Within vdW-DF2, a (100) film of Hf2IrSi2 (about 8 Å thick (on the ordered crystal's own axes), with Co for the outermost Ir) is found to have a near-Fermi-level density of states (DOS, window half-width ≈ 0.2 eV) of 0.862 states/eV per atom and a maximum local spin moment of 0.003 μB.